DFT results

Within r2SCAN, one fluorine atom captured by a single vacancy in cubic Au (#225) (fluorine with 12 Au in its first coordination shell) (remark: rough, from a coarse k-mesh) is found to have a relaxation volume of -6.0 Å³.
H trapped at a vacancy of Nb in Nb4N3 (I4/mmm) (the lowest of the inequivalent Nb sites, H next to 5 Nb) was studied in r2SCAN (remark: rough, from a coarse k-mesh), where its relaxation volume equals -3.0 Å³.
A substitutional silicon impurity at the yttrium site adjacent to an oxygen self-interstitial (Si$_{\mathrm{Y}}$–O$_{\mathrm{i}}$) in cubic Y$_{2}$O$_{3}$ (#206) (most stable geometry for each charge state) was studied in DD-r2SCAN (remark: the pair may not be bound; not checked against measurements), where its relaxation volume (charge -3, Fermi level at the valence band top) equals 9.7 Å³, its relaxation volume (charge -3, Fermi level at the conduction band bottom) equals -4.3 Å³, its slope of the formation energy with tensile biaxial strain in the (001) plane (charge -3, Fermi level at the valence band top, minimum over orientations) equals -166 meV/%, its slope of the formation energy with tensile biaxial strain in the (001) plane (charge -3, Fermi level at the valence band top, maximum over orientations) equals -54 meV/%, its slope of the formation energy with tensile strain under uniaxial stress along [110] (charge -3, Fermi level at the valence band top, minimum over orientations) equals -120 meV/% and its slope of the formation energy with tensile strain under uniaxial stress along [110] (charge -3, Fermi level at the valence band top, maximum over orientations) equals 35 meV/%.
A substitutional nitrogen impurity at the phosphorus site adjacent to the phosphorus vacancy (N$_{\mathrm{P}}$–V$_{\mathrm{P}}$) in InP (most stable geometry for each charge state) was studied in r2SCAN, where its relaxation volume (charge -1, Fermi level at the valence band top) equals -48.2 Å³, its relaxation volume (charge -1, Fermi level at the conduction band bottom) equals -61.9 Å³, its slope of the formation energy with tensile biaxial strain in the (001) plane (charge -1, Fermi level at the valence band top, minimum over orientations) equals 102 meV/%, its slope of the formation energy with tensile biaxial strain in the (001) plane (charge -1, Fermi level at the valence band top, maximum over orientations) equals 337 meV/%, its slope of the formation energy with tensile strain under uniaxial stress along [110] (charge -1, Fermi level at the valence band top, minimum over orientations) equals 42 meV/% and its slope of the formation energy with tensile strain under uniaxial stress along [110] (charge -1, Fermi level at the valence band top, maximum over orientations) equals 169 meV/%.
Within r2SCAN, Cl at a vacancy trap on the Mo sublattice of orthorhombic Mo$_{2}$C (#60) (Cl surrounded by 3 Mo and 4 C, with matrix C pushed off the regular sites) (remark: rough, from a coarse k-mesh) is found to have a relaxation volume of 5.0 Å³.
A substitutional lutetium impurity at the hafnium site adjacent to a substitutional tantalum impurity at the hafnium site (Lu$_{\mathrm{Hf}}$–Ta$_{\mathrm{Hf}}$) in monoclinic HfO$_{2}$ (#14) (most stable geometry for each charge state) was studied in r2SCAN (remark: not checked against measurements), where its relaxation volume (charge 0) equals 1.3 Å³, its slope of the formation energy with tensile biaxial strain in the (001) plane (charge 0) equals -19 meV/% and its slope of the formation energy with tensile strain under uniaxial stress along [100] (charge 0) equals -8 meV/%.
Within r2SCAN, interstitial phosphorus (P$_{\mathrm{i}}$) in hexagonal WC (#187) (most stable configuration, P on the site of a displaced C atom, 6 W and 9 C neighboring P, host C left off lattice positions) (remark: rough, from a coarse k-mesh) is found to have a relaxation volume of 16.7 Å³.
Within r2SCAN, a substitutional magnesium impurity at the gallium site adjacent to interstitial lithium (Mg$_{\mathrm{Ga}}$–Li$_{\mathrm{i}}$) in GaAs (most stable geometry for each charge state) is found to have a relaxation volume (charge 0) of 14.8 Å³, a slope of the formation energy with tensile biaxial strain in the (001) plane (charge 0, minimum over orientations) of -81 meV/%, a slope of the formation energy with tensile biaxial strain in the (001) plane (charge 0, maximum over orientations) of -68 meV/%, a slope of the formation energy with tensile strain under uniaxial stress along [110] (charge 0, minimum over orientations) of -40 meV/% and a slope of the formation energy with tensile strain under uniaxial stress along [110] (charge 0, maximum over orientations) of -26 meV/%.
Within r2SCAN, a substitutional sulfur impurity at the carbon site adjacent to interstitial hydrogen (S$_{\mathrm{C}}$–H$_{\mathrm{i}}$) in 4H-SiC (most stable geometry for each charge state) (remark: not checked against measurements) is found to have a relaxation volume (charge +1, Fermi level at the valence band top) of 12.5 Å³, a relaxation volume (charge +1, Fermi level at the conduction band bottom) of 12.8 Å³, a slope of the formation energy with tensile biaxial strain in the (001) plane (charge +1, Fermi level at the valence band top) of -345 meV/%, a slope of the formation energy with tensile strain under uniaxial stress along [100] (charge +1, Fermi level at the valence band top, minimum over orientations) of -140 meV/% and a slope of the formation energy with tensile strain under uniaxial stress along [100] (charge +1, Fermi level at the valence band top, maximum over orientations) of -135 meV/%.
Se on Si's site next to interstitial Cl in diamond cubic Si (Fd-3m) (in its lowest form at each charge) was studied in HSE06, where its relaxation volume (charge 0) equals 21.0 Å³, its slope of the formation energy with tensile biaxial strain in the (001) plane (charge 0, minimum over orientations) equals -188 meV/%, its slope of the formation energy with tensile biaxial strain in the (001) plane (charge 0, maximum over orientations) equals -149 meV/%, its slope of the formation energy with tensile strain under uniaxial stress along [110] (charge 0, minimum over orientations) equals -191 meV/% and its slope of the formation energy with tensile strain under uniaxial stress along [110] (charge 0, maximum over orientations) equals 15 meV/%.
Off-center Cl on the Al site in monoclinic Al$_{8}$Mo$_{3}$ (#12) (Wyckoff 4i Al site, nearest atom Al at 2.65 Å, cell angle β = 101°) was studied in r2SCAN, where its relaxation volume (220-site supercell) equals 6.8 Å³, its distance from the defect atom to the nearest Al atom equals 2.41 Å and its displacement of the Cl defect atom from the center of its site equals 0.75 Å.
A substitutional silver impurity at the zinc site adjacent to a substitutional silicon impurity at the zinc site (Ag$_{\mathrm{Zn}}$–Si$_{\mathrm{Zn}}$) in ZnO (most stable geometry for each charge state) was studied in r2SCAN (remark: not checked against measurements), where its relaxation volume (charge +1, Fermi level at the valence band top) equals 5.8 Å³, its relaxation volume (charge +1, Fermi level at the conduction band bottom) equals 7.4 Å³, its slope of the formation energy with tensile biaxial strain in the (001) plane (charge +1, Fermi level at the valence band top) equals -76 meV/%, its slope of the formation energy with tensile strain under uniaxial stress along [100] (charge +1, Fermi level at the valence band top, minimum over orientations) equals -39 meV/% and its slope of the formation energy with tensile strain under uniaxial stress along [100] (charge +1, Fermi level at the valence band top, maximum over orientations) equals -9 meV/%.
Within DD-r2SCAN, a substitutional iron impurity at the gallium site adjacent to interstitial hydrogen (Fe$_{\mathrm{Ga}}$–H$_{\mathrm{i}}$) in GaN (most stable geometry for each charge state) (remark: not checked against measurements) is found to have a relaxation volume (charge +1, Fermi level at the valence band top) of 7.2 Å³, a relaxation volume (charge +1, Fermi level at the conduction band bottom) of 13.2 Å³, a slope of the formation energy with tensile biaxial strain in the (001) plane (charge +1, Fermi level at the valence band top) of -175 meV/% and a slope of the formation energy with tensile strain under uniaxial stress along [100] (charge +1, Fermi level at the valence band top) of -59 meV/%.
Interstitial zinc (Zn$_{\mathrm{i}}$) in GaP (in the lowest-energy configuration along its migration path) was studied in PBEsol (remark: a rival form or path lies close; not checked against measurements), where its relaxation volume (charge 0) equals 15.6 Å³.
Within r2SCAN, B on Be's site next to B on Be's site in wurtzite BeO (P63mc) (in its lowest form at each charge) (remark: not checked against measurements) is found to have a relaxation volume (charge 0) of 2.4 Å³, a slope of the formation energy with tensile biaxial strain in the (001) plane (charge 0) of -79 meV/%, a slope of the formation energy with tensile strain under uniaxial stress along [100] (charge 0, minimum over orientations) of -175 meV/% and a slope of the formation energy with tensile strain under uniaxial stress along [100] (charge 0, maximum over orientations) of 76 meV/%.
Within RPBE, cadmium at a substitutional site (Cd$_{\mathrm{Co}}$) in cubic Co (#225) (remark: this method missed its lab check) is found to have a relaxation volume of 8.9 Å³, a slope of the formation energy with tensile biaxial strain in the (111) plane of -154 meV/% and a slope of the formation energy with tensile strain under uniaxial stress along [100] of -28 meV/%.
Within r2SCAN, Sb on Ga's site in zinc-blende GaSb (F-43m) (in its lowest form at each charge) (remark: not checked against measurements) is found to have a relaxation volume (charge +1, Fermi level at the valence band top) of 22.6 Å³, a relaxation volume (charge +1, Fermi level at the conduction band bottom) of 45.2 Å³, a slope of the formation energy with tensile biaxial strain in the (001) plane (charge +1, Fermi level at the valence band top) of -87 meV/% and a slope of the formation energy with tensile strain under uniaxial stress along [110] (charge +1, Fermi level at the valence band top) of -42 meV/%.
Interstitial carbon (C$_{\mathrm{i}}$) in corundum (Al$_{2}$O$_{3}$) (most stable geometry for each charge state) was studied in HSE06 (remark: not checked against measurements), where its relaxation volume (charge 0) equals 11.8 Å³, its slope of the formation energy with tensile biaxial strain in the (001) plane (charge 0) equals -350 meV/%, its slope of the formation energy with tensile strain under uniaxial stress along [100] (charge 0, minimum over orientations) equals -168 meV/% and its slope of the formation energy with tensile strain under uniaxial stress along [100] (charge 0, maximum over orientations) equals -43 meV/%.
Within r2SCAN, B migration by the interstitial mechanism in Zr (P63/mmc) (at the highest saddle for diffusion in three dimensions, B next to 6 Zr) (remark: rough, from a coarse k-mesh) is found to have a relaxation volume of 7.7 Å³.
Interstitial chlorine (Cl$_{\mathrm{i}}$) in orthorhombic TiSi$_{2}$ (#63) (ground-state configuration, 4 Si and 3 Ti around Cl, matrix Si forced out of lattice positions) was studied in r2SCAN (remark: rough, from a coarse k-mesh), where its relaxation volume equals 29.2 Å³.
Interstitial sulfur (S$_{\mathrm{i}}$) in cubic Ni (#225) (ferromagnetic state, most favorable site, S–Ni coordination number 6) was studied in RPBE (remark: rough, from a coarse k-mesh), where its relaxation volume equals 18.8 Å³.
Within DD-r2SCAN, a substitutional lanthanum impurity at the hafnium site adjacent to a substitutional tungsten impurity at the hafnium site (La$_{\mathrm{Hf}}$–W$_{\mathrm{Hf}}$) in ordered Hf$_{0.5}$Zr$_{0.5}$O$_{2}$ (#7) (ordered alloy, lowest-energy configuration for each charge state) (remark: not checked against measurements) is found to have a relaxation volume (charge 0) of 10.1 Å³.
Interstitial helium (He$_{\mathrm{i}}$) in cubic W (#223) (ground-state configuration, He adjacent to 4 W) was studied in r2SCAN (remark: rough, from a coarse k-mesh), where its relaxation volume equals 5.2 Å³.
A substitutional iron impurity at the aluminum site (Fe$_{\mathrm{Al}}$) in rhombohedral perovskite LaAlO$_{3}$ (most stable geometry for each charge state) was studied in HSE06 (remark: rough, as the host's stress is far from linear; the spin is unsure; not checked against measurements), where its relaxation volume (charge +1, Fermi level at the valence band top) equals -0.1 Å³ and its relaxation volume (charge +1, Fermi level at the conduction band bottom) equals -1.5 Å³.
Within DD-r2SCAN, La on Hf's site next to Y on Hf's site in HfSiO4 (I41/amd) (in its lowest form at each charge) (remark: not checked against measurements) is found to have a relaxation volume (charge 0) of 27.7 Å³.
Within r2SCAN, a substitutional phosphorus impurity at the tantalum site (P$_{\mathrm{Ta}}$) in rock-salt TaC (remark: not checked against measurements) is found to have a relaxation volume of -3.0 Å³, a slope of the formation energy with tensile biaxial strain in the (001) plane of 105 meV/% and a slope of the formation energy with tensile strain under uniaxial stress along [100] of 45 meV/%.
A substitutional germanium impurity at the lanthanum site adjacent to a substitutional germanium impurity at the lanthanum site (Ge$_{\mathrm{La}}$–Ge$_{\mathrm{La}}$) in A-type La$_{2}$O$_{3}$ (most stable geometry for each charge state) was studied in r2SCAN (remark: not checked against measurements), where its relaxation volume (charge 0) equals -5.5 Å³, its slope of the formation energy with tensile biaxial strain in the (001) plane (charge 0) equals 319 meV/%, its slope of the formation energy with tensile strain under uniaxial stress along [100] (charge 0, minimum over orientations) equals 35 meV/% and its slope of the formation energy with tensile strain under uniaxial stress along [100] (charge 0, maximum over orientations) equals 74 meV/%.
Iron at a substitutional site (Fe$_{\mathrm{Ge}}$) in Ge (most stable geometry for each charge state) was studied in r2SCAN (remark: the spin is unsure), where its relaxation volume (charge -1, Fermi level at the valence band top) equals 0.8 Å³, its relaxation volume (charge -1, Fermi level at the conduction band bottom) equals -6.6 Å³, its slope of the formation energy with tensile biaxial strain in the (001) plane (charge -1, Fermi level at the valence band top) equals -5 meV/% and its slope of the formation energy with tensile strain under uniaxial stress along [110] (charge -1, Fermi level at the valence band top) equals -2 meV/%.
Interstitial silver (Ag$_{\mathrm{i}}$) in cassiterite (SnO$_{2}$) (in the lowest-energy configuration along its migration path) was studied in HSE06 (remark: not checked against measurements), where its relaxation volume (charge +1, Fermi level at the valence band top) equals 13.4 Å³ and its relaxation volume (charge +1, Fermi level at the conduction band bottom) equals 22.2 Å³.
Sr on Zr's site next to interstitial H in monoclinic ZrO2 (P21/c) (in its lowest form at each charge) was studied in DD-r2SCAN (remark: not checked against measurements), where its relaxation volume (charge -1, Fermi level at the valence band top) equals 17.8 Å³, its relaxation volume (charge -1, Fermi level at the conduction band bottom) equals 17.5 Å³, its slope of the formation energy with tensile biaxial strain in the (001) plane (charge -1, Fermi level at the valence band top) equals -309 meV/% and its slope of the formation energy with tensile strain under uniaxial stress along [100] (charge -1, Fermi level at the valence band top) equals -161 meV/%.
Within r2SCAN, F at a vacancy trap on the Ta sublattice of hexagonal TaB$_{2}$ (#191) (F coordination: 1 B, host B off-site) (remark: the real crystal is probably full of vacancies, unlike this ideal one; rough, from a coarse k-mesh) is found to have a relaxation volume of 0.0 Å³.
Within r2SCAN, diffusion of interstitial chlorine in hexagonal TaN (#187) (at rest: Cl in a N site, N expelled, highest 3D-diffusion saddle, Cl with 1 N neighbours, host N off lattice sites) (remark: rough, from a coarse k-mesh) is found to have a relaxation volume of 19.4 Å³.